Computed values

compound, case, functional, remark, E_ads for reactive adsorption from the gas phase (negative if exothermic) [eV]
SiMe2Cl2 adsorbed on bare Ru(0001), "coverage 0.99 per nm², reacted: split into SiC2H6Cl (on Ru) and Cl (on Ru), 1 Si-Cl bond opened", r2SCAN+rVV10, this method missed its lab check; other products may be lower, -2.76
"HBr adsorbed on hydroxylated β-Ga2O3(010), with 5.8 terminal OH and 5.8 bridging OH per nm²", "coverage 0.73 per nm², reacted: split into Br (on Ga) and H (on O), 1 Br-H bond opened", rev-vdW-DF2//r2SCAN+rVV10, not checked against measurements; other products may be lower, -1.34
AlCl3 adsorbed on bare monoclinic HfO2(001), "coverage 0.95 per nm², reacted: split into AlCl2 (on Hf and O) and Cl (on Hf), 1 Al-Cl bond opened", HSE06-D3//r2SCAN+rVV10, "not checked against measurements; counts from the monomer, though the vapour can be largely dimers; the surface is metastable, as it has a lower form; other products may be lower", -5.31
atomic H adsorbed on α-cristobalite SiO2(101) with 4.9 Si-CH3 per nm², "coverage 0.61 per nm², reacted: CH4 (with CH3 from the surface, unbound)", RPBE-D3//r2SCAN+rVV10, not checked against measurements; other products may be lower, -0.77
NbCl₅ on clean α-Al₂O₃(0001), "coverage 0.73 per nm², reacted: split into NbCl4 (on Al and O) and Cl (on Al), 1 Nb-Cl bond opened", rev-vdW-DF2//r2SCAN+rVV10, not checked against measurements; other products may be lower, -3.23
"trifluoroacetylacetone (enol) adsorbed on Si(100)-(2×1), with one OH and one H on each dimer, and every OH on the same side of the row", "coverage 0.85 per nm², reacted: 1 of its O on 1 Si, 1 of its C on 1 Si, inserted into a surface bond, and in the surface 1 Si-Si bond opened", RPBE-D3//r2SCAN+rVV10, not checked against measurements; other products may be lower, -0.65
O2 adsorbed on bare RuAl(110), "coverage 1.00 per nm², reacted: split into 2 × O (on Al and Ru), 1 O-O bond opened", RPBE, the same calculation in r2SCAN+rVV10 missed its lab check; other products may be lower, -5.33
N2O adsorbed on bare Pt(111), "coverage 0.94 per nm², reacted: split into N2 (on Pt) and O (on Pt), 1 N-O bond opened", vdW-DF2, the same calculation in r2SCAN+rVV10 missed its lab check; other products may be lower, -1.66
"trisilylamine adsorbed on bare TiN(111), ending in Ti", "coverage 1.08 per nm², reacted: split into Si3NH7 (on Ti) and 2 × H (on Ti), 2 Si-H bonds opened", vdW-DF2, the same calculation in r2SCAN+rVV10 missed its lab check; other products may be lower, -6.61
"OH adsorbed on hydroxylated wurtzite ZnO(10-10), with 3.0 terminal OH, 3.0 bridging OH and 3.0 H2O per nm²", "coverage 0.75 per nm², reacted: OH2 (with H from the surface, unbound)", r2SCAN+rVV10, not checked against measurements; other products may be lower, -0.92
"Hf(NMe2)4 adsorbed on Ge(100)-(2×1), with one Cl on each dimer atom", "coverage 0.78 per nm², reacted: HfC8H24N4Cl (with Cl from the surface, on Ge)", HSE06-D3//r2SCAN+rVV10, not checked against measurements; other products may be lower, -1.29
Co(0001) with adsorbed SiH₃Cl and no other surface species or termination layer, "coverage 1.19 per nm², reacted: split into SiH2Cl (on Co) and H (on Co), 1 Si-H bond opened", r2SCAN+rVV10, this method missed its lab check, -2.38
HBr on hydroxylated h-La₂O₃(0001) (10.0 OH/nm²), "coverage 0.83 per nm², reacted: split into Br (on La) and H (on O), 1 Br-H bond opened", HSE06-D3//r2SCAN+rVV10, "not checked against measurements; one of several forms of this termination; the surface is metastable, as it has a lower form; other products may be lower", -2.53
"adsorption system of HBr on hydroxylated ZrO₂(1̄11) (monoclinic phase), 4.5 bridging OH nm^-2", "coverage 0.75 per nm², reacted: split into Br (on Zr) and H (on O), 1 Br-H bond opened", rev-vdW-DF2//r2SCAN+rVV10, not checked against measurements; other products may be lower, -1.71
CF₃COOH on a-Si₃N₄ with 4.3 NH₂ and 4.3 NH per nm², "coverage 0.86 per nm², reacted: split into C2O2F3 (on Si) and H (on N), 1 O-H bond opened", r2SCAN+rVV10, "not checked against measurements; one small patch, and a learned potential made the glass; the surface is metastable, as it has a lower form; other products may be lower", -2.60
"SiH₄ on p(2×1)-O/Mo(110), 0.5 ML O in threefold hollows", "coverage 0.89 per nm², reacted: split into SiH3 (on O) and H (on Mo), 1 Si-H bond opened", r2SCAN+rVV10, not checked against measurements; other products may be lower, -1.34
PH₃ on Ta-ended bare θ-TaN(0001), "coverage 1.12 per nm², reacted: split into PH (on Ta) and 2 × H (on Ta), 2 P-H bonds opened", vdW-DF2, "the same calculation in r2SCAN+rVV10 missed its lab check; the surface is metastable, as it has a lower form; other products may be lower", -4.32
Ir(111) with adsorbed HCHO and no other surface species or termination layer, "coverage 0.98 per nm², reacted: split into CHO (on Ir) and H (on Ir), 1 C-H bond opened", rev-vdW-DF2, the same calculation in r2SCAN+rVV10 missed its lab check; other products may be lower, -1.48
BuSH adsorbed on bare Rh(111), "coverage 1.01 per nm², reacted: split into C4H9S (on Rh) and H (on Rh), 1 S-H bond opened", vdW-DF2, the same calculation in r2SCAN+rVV10 missed its lab check; other products may be lower, -1.73
H₂Se adsorbate on a clean CoSi₂(111) substrate ending in a Si/Co/Si trilayer, "coverage 0.91 per nm², reacted: split into SeH (on Co and Si) and H (on Co), 1 Se-H bond opened", rev-vdW-DF2, not checked against measurements; other products may be lower, -1.91
CoCp2 adsorbed on bare AlN(10-10), "coverage 1.08 per nm², reacted: split into CoC10H8 (on Al and N) and 2 × H (on N), 3 Co-C and 2 C-H bonds opened", r2SCAN+rVV10, not checked against measurements; other products may be lower, -3.39
HBr on pristine cubic (bixbyite) Y₂O₃(111), "coverage 0.52 per nm², reacted: split into Br (on Y) and H (on O), 1 Br-H bond opened", ωB97M-V//r2SCAN+rVV10, not checked against measurements; other products may be lower, -3.82
clean amorphous InGaZnO₄ with adsorbed SiH₃(NiPr₂), "coverage 0.86 per nm², reacted: split into SiC6H16N (on Ga and O) and H (on Zn), 1 Si-H bond opened", RPBE-D3//r2SCAN+rVV10, "not checked against measurements; one small patch, and a learned potential made the glass; other products may be lower", -2.54
"atomic F adsorbed on diamond(111), with one H on each top C atom", "coverage 1.14 per nm², reacted: HF (with H from the surface, unbound)", HSE06-D3//r2SCAN+rVV10, not checked against measurements; other products may be lower, -1.91
"Zr(NMe2)4 adsorbed on Si0.5Ge0.5(100), with OH on each dimer's Si and H on its Ge, on alternate sides of the row", "coverage 0.82 per nm², reacted: ZrC8H25N4 (with H from the surface, on O)", r2SCAN+rVV10, not checked against measurements; one random arrangement of the alloy; other products may be lower, -2.43
monomeric trimethylaluminum on bare Ni(100), "coverage 1.04 per nm², reacted: split into AlCH3 (on Ni) and 2 × CH3 (on Ni), 2 Al-C bonds opened", r2SCAN+rVV10, "this method missed its lab check; counts from the monomer, though the vapour can be largely dimers; other products may be lower", -2.63
SiHMe3 adsorbed on bare C54-TiSi2(001), "coverage 0.64 per nm², reacted: split into SiC3H9 (on Si and Ti) and H (on Si and Ti), 1 Si-H bond opened", rev-vdW-DF2, "not checked against measurements; the thin slab distorts; the surface is metastable, as it has a lower form; other products may be lower", -0.95
atomic oxygen adsorbed on the GaN(101̄0) surface with one NH₂ on each topmost Ga atom and one H on each topmost N atom, "coverage 1.01 per nm², reacted: NOH2 (with NH2 from the surface, on Ga)", HSE06-D3//r2SCAN+rVV10, not checked against measurements; other products may be lower, -3.18
AlEt3 adsorbed on bare W(110), "coverage 0.88 per nm², reacted: split into AlC2H5 (on W) and 2 × C2H5 (on W), 2 Al-C bonds opened", rev-vdW-DF2, "the same calculation in r2SCAN+rVV10 missed its lab check; counts from the monomer, though the vapour can be largely dimers; other products may be lower", -3.52
"ZnEt2 adsorbed on fluorinated bixbyite In2O3(111), with 10.1 F per nm²", "coverage 0.56 per nm², reacted: split into ZnC2H5 (on F) and C2H5 (on O), 1 Zn-C bond opened", RPBE-D3//r2SCAN+rVV10, "not checked against measurements; electrons probably enter the slab's conduction band, so it's sensitive to the cell and method; one of several forms of this termination; other products may be lower", -1.94